Simulation summary

Compound & Symmetry & Theory & Result \\
\hline
orthorhombic Zn₈SSe₂Te₅ & Pmm2, #25 & PET-OMAD-S+D3(BJ) (machine-learned potential) & atomic volume 24.5 Å^3/atom \\
monoclinic HfSn₃SSe₇ & Cm, #8 & rVV10 & atomic volume 26.6 Å^3/atom \\
cubic WV & Pm3̄m, #221 & MACE-MPA-0 (machine-learned potential) & K0 292 GPa \\
orthorhombic Au₄PdY & Cmcm, #63 & SG4 & atomic volume 17.9 Å^3/atom \\